{"formula": "third transition state in the aqueous cleavage of the Hf-O bond of Hf(OH)3-OTi(OH)3 (a cluster model of doped or mixed HfO2) by H3PO4", "case": "3 further explicit waters, etchant at 1 mol/L, a path on which the metal first binds the new group; at this point: Hf-O breaks", "xc": "B3LYP-D4/C-PCM", "length of the Hf–O bond to the leaving group [Å]": 3.245, "absolute value of the imaginary frequency [cm^-1]": 60}
{"formula": "α-cristobalite SiO2(101) surface with 4.9 single silanol groups per nm²", "case": "O atom (in a molecule with no bond to the surface; bonded to H and C; accepting an H bond from O, donating an H bond to O) of intact adsorbed hexafluoroacetylacetone (enol), θ = 0.61 nm⁻²", "xc": "HSE06 ΔSCF on r2SCAN+rVV10 geometries", "remark": "its lab check passed, but had no case like this", "O 1s binding energy (referenced to the vacuum level of the adsorbate-free surface, calibrated to one measured line) [eV]": 540.51, "ΔE_B(O 1s) relative to the substrate line [eV]": 2.56}
{"formula": "amorphous In-Ga-Zn oxide (In:Ga:Zn = 1:2:1)", "case": "O atom (bonded to 2 Ga and 1 Zn; 3.24 Å from the defect) at interstitial H (charge -1; as a hydroxyl; nearest metals Ga at 2.4 Å, In at 2.5 Å, Ga at 3.0 Å, In at 3.3 Å and Ga at 3.3 Å)", "xc": "DFT (r2SCAN)", "remark": "not checked against measurements; a learned potential made the glass; metals trap two of the electrons, and in HSE06 such forms are almost never as stable as charge +1; includes a lasting rearrangement of the glass; without the cell's charged background, about 0.2 eV higher per unit of positive charge; with the core hole its sign may differ", "initial-state oxygen 1s core-electron binding energy minus its mean value in the film without defects [eV]": 0.39, "ΔE_B(O 1s, initial state) with respect to the same site in the defect-free cell [eV]": 0.03}
{"formula": "bare cubic TaN(100), distorted", "case": "Cl atom (bonded to Ta of the surface) of reacted HCl (split into Cl (on Ta) and H (on Ta)), coverage 0.65 per nm²", "xc": "RPBE ΔSCF on r2SCAN+rVV10 geometries", "remark": "its lab check passed, but had no case like this; the thin slab distorts; the surface is metastable, as it has a lower form; the slab is probably too thin, so it may be 0.4 eV off; other products may be lower", "Fermi-referenced Cl 2p3/2 XPS binding energy calibrated to a single measured peak [eV]": 198.45}
{"formula": "amorphous HfO2 on amorphous Al2O3", "case": "Hf atom (bonded to 6 O at 1.93 to 2.79 Å; 2.5 Å from the defect's centre; 1.1 Å into the amorphous HfO2 from the interface) at an O vacancy (charge +2; 1.0 Å into the amorphous Al2O3 from the interface) in a stack", "xc": "r2SCAN ΔSCF on HSE06 geometries", "remark": "atoms' shifts narrowly missed their lab check; one small model of the interface; includes a wider rearrangement of the stack; the frozen core made Hf's shifts 21% too large in test molecules", "ΔBE(Hf 4f) vs. the interior mean of defect-free amorphous HfO2 [eV]": 0.42}
{"formula": "amorphous multicomponent oxide with In, Ga and Zn cations in a mole ratio of 2:2:1", "case": "In atom (bonded to 5 O at 2.04 to 2.19 Å), undefected host, quenched structure no. 6", "xc": "LAK on r2SCAN geometries", "remark": "such values missed their lab check, which had only other elements; a learned potential made the glass; the sign means little, as η is near 1", "¹¹⁵In nuclear quadrupole coupling constant (C_Q) [MHz]": -225}
{"formula": "tetragonal (P42/nmc) HfO2 with Si on 12.5% of the cation sites", "case": "stress-free, one quasi-random Hf28Si4O64 cell", "xc": "hybrid DFT (HSE06)", "remark": "the same calculation in r2SCAN+rVV10 missed its lab check; the tetragonal cell is distorted, and is tetragonal only on average; the cell is held, and may deform if free", "mean static dielectric constant at fixed strain": 24.4, "minimum principal value of the static relative permittivity tensor at fixed strain": 16.9, "middle principal static relative permittivity at fixed strain": 22.4, "highest principal component of the static clamped-strain permittivity": 33.8}
{"formula": "O_i in a-Ga-Zn-O (Ga:Zn = 1:5)", "case": "peroxo species when q = 0, r(O–Zn) = 2.03, 2.04, 2.06 Å and, for the partner atom, r(O′–Zn) = 1.93, 2.10 Å", "xc": "DFT (r2SCAN)", "remark": "a learned potential made the glass; not checked against measurements, and a related check on crystals missed; a single hole may be bound too weakly; one site in one model", "effective U of the defect [eV]": 0.14}
{"formula": "GaN/Si3N4 heterostructure formed on the polar surfaces of GaN", "case": "Si atom (bonded to 2 N at 1.75 to 1.82 Å and 2 Si at 2.30 to 2.47 Å; 0.8 Å from the defect's centre; 3.9 Å into the amorphous Si3N4 from the interface at the Ga face (0001) of GaN) at an N vacancy (charge -1; 3.7 Å into the amorphous Si3N4 from the interface at the Ga face (0001) of GaN) in a stack", "xc": "r2SCAN ΔSCF on HSE06 geometries", "remark": "atoms' shifts narrowly missed their lab check; one small model of the interface; includes a wider rearrangement of the stack; atoms move off their sites; the frozen core made Si's shifts 12% too large in test molecules", "ΔBE(Si 2p) vs. the interior mean of defect-free amorphous Si3N4 [eV]": -2.28}
{"formula": "amorphous In-Zn-O with In:Zn = 1:1", "case": "Zn atom (bonded to 4 O at 1.93 to 2.06 Å), undefected host, quenched structure no. 3", "xc": "HSE06 on r2SCAN geometries", "remark": "such values missed their lab check; a learned potential made the glass", "⁶⁷Zn quadrupole coupling C_Q (eQV_zz/h) [MHz]": -15.5}
{"formula": "gaseous RuO2F⁺", "case": "triplet, cation of: fluorodioxoruthenium", "xc": "ωB97X-D3(BJ)", "remark": "a ground state's spin is unsure", "harmonic frequency 1 of 6 (lowest to highest) [cm^-1]": 69, "harmonic frequency 2 of 6 (lowest to highest) [cm^-1]": 168, "harmonic frequency 3 of 6 (lowest to highest) [cm^-1]": 308, "harmonic frequency 4 of 6 (lowest to highest) [cm^-1]": 759, "harmonic frequency 5 of 6 (lowest to highest) [cm^-1]": 877, "harmonic frequency 6 of 6 (lowest to highest) [cm^-1]": 1086}
{"formula": "otherwise hydrogen-terminated Si(001) 2x1 surface", "case": "reaction H* + Br* → HBr(g) (recombinative desorption) at neighbouring atoms of two dimers in one row (Si-H and Ge-Br), lateral cell area of 2.36 nm²", "xc": "HSE06-D3(BJ)//r2SCAN+rVV10", "remark": "r2SCAN+rVV10 missed its lab check on barriers; no saddle was found", "activation energy [eV]": 2.93}